Computed values

Crystal	Symmetry	Theory	Remark	Magnetic moment [μB per atom]
La2Pd2Cd	P4/mbm, tetragonal	r2SCAN+rVV10	-	0.00
HfCo2SiC	Cmcm, orthorhombic	r2SCAN meta-GGA	-	0.00
U2N2BrCl	P4mm	r2SCAN meta-GGA	the magnetic order is undecided	0.67
Tb2YNi2	C2/m, monoclinic	r2SCAN meta-GGA	4f moments left out	0.07
BaI2·H2O	Pnma, orthorhombic	r2SCAN meta-GGA	-	0.00
K2Zr11NbTe8	Amm2, orthorhombic	r2SCAN meta-GGA	-	0.00
BaAl3	I41/amd, tetragonal	r2SCAN meta-GGA	-	0.00
hcp Sc	-	DFT (PBE)	-	0.00
Hf2RhAu	P4/nmm, tetragonal	r2SCAN meta-GGA	-	0.00
Ac3Al3Si3O12N2	C2, monoclinic	r2SCAN meta-GGA	-	0.00
Nb2Mo3O14	Cm, monoclinic	r2SCAN+rVV10	-	0.00
Nb2MoO6(SeO4)2	C2, monoclinic	HSE06+D3	-	0.00
KCoO2	I-42d, tetragonal	r2SCAN+U	-	0.00
Ni4Al3Si5	P-43m, cubic	r2SCAN meta-GGA	-	0.00
Ba2Pt	R-3m	r2SCAN+rVV10	-	0.00
LaTaO4	I41/a, tetragonal	r2SCAN meta-GGA	-	0.00